With r²SCANh, we obtain for ZnAlON in Pna21 a magnetic moment per atom of 0.00 μ_B/atom. Calculations on zinc gallium oxide in P4122 with r2SCAN yield a magnetic moment per atom of 0.00 μ_B/atom. With r²SCAN+rVV10, we obtain for Tm3S4 in I4/mmm (remark: 4f moments left out) a magnetic moment per atom of 0.00 μ_B/atom. Calculations on Tm8CAs6 in Fm-3m with r2SCAN (remark: 4f moments left out) yield a magnetic moment per atom of 0.07 μ_B/atom. Calculations on Cu11Zn6GeSe3S15 in P31m with r2SCAN yield a magnetic moment per atom of 0.00 μ_B/atom. Calculations on SnSb2 in P6/mmm with r²SCAN+rVV10 yield a magnetic moment per atom of 0.00 μ_B/atom. With r2SCAN, we obtain for Nb3B4Se in P-6m2 a magnetic moment per atom of 0.00 μ_B/atom. With r2SCAN, we obtain for Sc2OsB2 in Cmmm a magnetic moment per atom of 0.00 μ_B/atom. Calculations on CuAlGeSiN4 in Pc with r2SCAN yield a magnetic moment per atom of 0.00 μ_B/atom. With r2SCAN, we obtain for CdInGaGeN4 in P1 a magnetic moment per atom of 0.00 μ_B/atom. Calculations on brannerite-type cadmium metavanadate with r²SCANh yield a magnetic moment per atom of 0.00 μ_B/atom. Calculations on Cs4CaP in P4/nmm with r2SCAN (remark: the magnetic order is undecided) yield a magnetic moment per atom of 0.07 μ_B/atom. With r2SCAN, we obtain for YMgGa6 in P4/mmm a magnetic moment per atom of 0.00 μ_B/atom. Calculations on Nb2BC in Cmcm with r2SCAN yield a magnetic moment per atom of 0.00 μ_B/atom. Calculations on Cd2Te3O8 in C2 with r2SCAN yield a magnetic moment per atom of 0.00 μ_B/atom. With r²SCAN+rVV10, we obtain for MgGeSe3 in Pm a magnetic moment per atom of 0.00 μ_B/atom.